Computed values

| Formula | Symmetry | Case | Method | Remark | Surface energy [J/m2] |
|---|---|---|---|---|---|
| Al$_2$ScLa | P4/mmm | (110) facet, film thickness 10.0 Å | HSE06 hybrid DFT | doubtful: it includes the strain energy of another functional's geometry | 1.04 |
| Zn$_5$Mn$_2$ | C2/c | (110) facet, film thickness 8.6 Å | HSE06 hybrid DFT | not the ground state; doubtful: it includes the strain energy of another functional's geometry | 1.13 |
| ZnRu$_2$O$_6$ | P4$_2$/mnm | (001) facet, film thickness 9.1 Å | HSE12s | doubtful: it includes the strain energy of another functional's geometry | 0.14 |
| In$_3$Ir$_2$ | P$\bar{3}$m1 | (0001) facet, film thickness 22.0 Å | HSE06 hybrid DFT | doubtful: it includes the strain energy of another functional's geometry | 1.12 |
| BiTi$_2$Hf$_2$Sb | I4mm | (100) facet, film thickness 7.9 Å | r2SCAN meta-GGA | - | 1.57 |
| Ti$_4$HfN$_5$ | I4/mmm | (110) facet, film thickness 4.3 Å | r2SCAN meta-GGA | - | 1.54 |
| VGdO$_3$ | Pnma | (100) facet, film thickness 5.6 Å | MACE-MPA-0 (machine-learned potential) | not the ground state | 1.32 |
| Ca3Cu2Al7 | C2/m | (100) surface, 9.0 Å film | r2SCAN meta-GGA | - | 1.05 |
| AuV | P2$_1$/m | (010) facet, film thickness 6.9 Å | MACE-MPA-0 (machine-learned potential) | doubtful | 1.22 |
| ZnIrSr$_2$ | R3m | (11$\bar{2}$0) facet, film thickness 10.8 Å | GGA-PBEsol | - | 0.78 |
| Bi$_2$Zn$_2$Ba | P$\bar{3}$m1 | (10$\bar{1}$1) facet, film thickness 7.2 Å | PET-OMat-S (machine-learned potential) | - | 0.16 |
| NaSmSe2 | R-3m | (11-20) surface, 8.4 Å film | PET-OMat-S (machine-learned potential) | - | 0.61 |
| TiNiZnIn | F-43m | (110) surface, 6.6 Å film | DFT-LDA | doubtful: it includes the strain energy of another functional's geometry | 1.48 |
| SnNbHf | I4/mmm | (001) facet, film thickness 7.6 Å | r2SCAN meta-GGA | - | 1.15 |
| Mg2SSe | I-42d | (110) surface, 10.2 Å film | GAM | - | 0.50 |
| Zn$_4$Cu$_2$Mg | R$\bar{3}$m | (0001) facet, film thickness 12.4 Å | DFT-LDA | doubtful: it includes the strain energy of another functional's geometry | 1.33 |
| lithium aluminum selenide(110) | I-42d, tetragonal | t<sub>film</sub> = 10.3 Å | DFT-LDA | - | 0.62 |
| Ni$_3$B (trinickel boride) | Cmcm | (100) facet, film thickness 6.8 Å | SevenNet-l3i5 (machine-learned potential) | - | 2.91 |
| TlLaSSe | R3m | (11$\bar{2}$0) facet, film thickness 6.4 Å | r2SCAN meta-GGA | - | 0.68 |
| Zn$_2$CdMgSe$_4$ | Cm | (010) facet, film thickness 4.1 Å | GGA-PBEsol | - | 0.33 |
| Sc$_3$CP | Cmcm | (110) facet, film thickness 6.6 Å | PET-OMAD-S (machine-learned potential) | - | 1.71 |
| Rb$_2$O (rubidium monoxide) | R$\bar{3}$m | (11$\bar{2}$0) facet, film thickness 8.3 Å | rVV10 | doubtful: it includes the strain energy of another functional's geometry | 0.35 |
| η-uranium(VI) oxide | - | (100) facet, film thickness 5.2 Å | HSE06 hybrid DFT | - | 0.37 |
| Ga$_6$NiLa$_2$ | Fm$\bar{3}$m | (111) facet, film thickness 10.2 Å | r2SCAN meta-GGA | - | 1.19 |
| Al$_5$InAs$_6$ | C2 | (100) facet, film thickness 12.2 Å | r²SCAN+D4 | - | 0.95 |
| LiKO | Cmce | (001) facet, film thickness 12.8 Å | HSE06 hybrid DFT | - | 0.84 |
| Al$_2$VTi | P4/mmm | (110) facet, film thickness 5.8 Å | DFT-LDA | doubtful: it includes the strain energy of another functional's geometry | 2.12 |
| SnGeSeTe | Cc | (010) facet, film thickness 4.2 Å | DFT-LDA | doubtful: it includes the strain energy of another functional's geometry | 0.37 |
| Pd$_2$ScLa | P4/mmm | (110) facet, film thickness 4.8 Å | MACE-MPA-0 (machine-learned potential) | - | 0.69 |
| In$_3$Mg$_8$ | C2/m | (001) facet, film thickness 11.1 Å | r2SCAN meta-GGA | - | 0.73 |
| La$_2$SrP | R3m | (11$\bar{2}$0) facet, film thickness 8.1 Å | HISS | doubtful: it includes the strain energy of another functional's geometry | 0.72 |
| AuMn$_4$C$_2$As | P$\bar{6}$m2 | (11$\bar{2}$0) facet, film thickness 4.4 Å | r²SCAN+rVV10 | doubtful: it includes the strain energy of another functional's geometry | 1.82 |